Relaxed structures from a DFT study of the gas-phase protolysis TaI5 + CH3CH(CH3)OH → Ta(CH3CH(CH3)O)I4 + HI

They can include metastable forms and fragments. Learned potentials proposed many of the starting structures.

A free molecule (3 C, 7 H, 4 I, 1 O and 1 Ta atoms, singlet), relaxed in ωB97X-D3(BJ):
16
pbc="F F F"
Ta 0.826 0.207 2.17
C -1.437 0.742 -1.14
H -2.135 0.993 -0.327
H -2.02 0.422 -2.016
H -0.869 1.647 -1.406
C -0.494 -0.372 -0.712
H -1.072 -1.262 -0.404
C 0.535 -0.754 -1.764
H 1.207 -1.538 -1.385
H 1.142 0.121 -2.045
H 0.027 -1.133 -2.664
O 0.196 0.047 0.462
I 3.312 -0.064 1.388
I -0.684 -1.9 2.706
I -0.107 2.644 2.391
I 1.573 0.198 4.746

The reactants' complex (3 C, 8 H, 5 I, 1 O and 1 Ta atoms, singlet), relaxed in ωB97X-D3(BJ):
18
pbc="F F F"
Ta -0.184 -0.618 2.384
I -2.697 -1.479 2.118
I -1.135 1.858 2.86
I 2.272 0.425 2.156
I 0.079 -1.339 4.851
I 0.687 -2.845 1.211
C -0.393 -0.722 -2.009
H 0.241 -0.827 -2.902
H -0.65 -1.725 -1.64
H -1.32 -0.204 -2.303
C 0.349 0.06 -0.94
H 1.249 -0.484 -0.622
C 0.708 1.482 -1.331
H 1.382 1.47 -2.201
H 1.216 1.996 -0.502
H -0.193 2.053 -1.611
O -0.477 0.096 0.267
H -1.136 0.803 0.213
